Computed values

Formula	Symmetry	Theory	Result
Ba2CoMoO6	Fm-3m	r2SCAN+U	separation of the two highest valence bands in the VBM spin channel 0.01 eV
BaMn(AsO4)2	C2/m	r2SCAN+U	separation of the two highest valence bands in the VBM spin channel 0.10 eV
Na2MnSe2S	C2/m	DFT-r2SCAN	separation of the two highest valence bands in the VBM spin channel 0.00 eV
RbAg2FeV2O8	P-3	r2SCAN+U	separation of the two highest valence bands in the VBM spin channel 0.00 eV
Cs2LiVI6	C2/m	r2SCAN+U+rVV10	separation of the two highest valence bands in the VBM spin channel 0.12 eV
CsCeGeSe4	P21	r2SCAN+rVV10	separation of the two highest valence bands in the VBM spin channel 0.00 eV; E_VBM − E_VBM(opposite spin) 1.01 eV
KMoCl6	Cm	r2SCAN+U+rVV10	separation of the two highest valence bands in the VBM spin channel 0.31 eV
AuCm3O6	P-1	DFT-r2SCAN	separation of the two highest valence bands in the VBM spin channel 0.32 eV
CeCr(PO4)2	P-3	r2SCAN+U	separation of the two highest valence bands in the VBM spin channel 1.86 eV; E_VBM − E_VBM(opposite spin) 1.05 eV
In2CrBr8	C2/m	r2SCAN+U+rVV10	separation of the two highest valence bands in the VBM spin channel 0.83 eV
Gd6WO12	R-3	DFT-r2SCAN	separation of the two highest valence bands in the VBM spin channel 0.00 eV
Ra2PtPuO6	Fm-3m	DFT-r2SCAN	separation of the two highest valence bands in the VBM spin channel 0.00 eV
V4S9Br4	P4/nmm	r2SCAN+rVV10	separation of the two highest valence bands in the VBM spin channel 0.00 eV
CsTlNpSe3	P21/m	r2SCAN+rVV10	separation of the two highest valence bands in the VBM spin channel 0.08 eV
Ba2VO3F	Pmmn	r2SCAN+U	separation of the two highest valence bands in the VBM spin channel 0.00 eV
SrCaNiF6	P-31c	r2SCAN+U	separation of the two highest valence bands in the VBM spin channel 0.00 eV; E_VBM − E_VBM(opposite spin) 0.16 eV
Tl2CuNpCl8	P2/m	r2SCAN+rVV10	separation of the two highest valence bands in the VBM spin channel 0.00 eV
FeGaTeO6	P-31c	r2SCAN+U	separation of the two highest valence bands in the VBM spin channel 0.01 eV
TlFeBr4	I41/amd	r2SCAN+U+rVV10	separation of the two highest valence bands in the VBM spin channel 0.00 eV
Ca2InIrO6	P21/c	DFT-r2SCAN	separation of the two highest valence bands in the VBM spin channel 0.07 eV
HgTiI3	P-6c2	r2SCAN+U+rVV10	separation of the two highest valence bands in the VBM spin channel 0.85 eV
Rb2HgF5	C2/c	DFT-r2SCAN	separation of the two highest valence bands in the VBM spin channel 0.22 eV
Cs3TeF8	I-42m	DFT-r2SCAN	separation of the two highest valence bands in the VBM spin channel 2.11 eV
Li5CrBr4Cl4	Cmmm	r2SCAN+U	separation of the two highest valence bands in the VBM spin channel 0.14 eV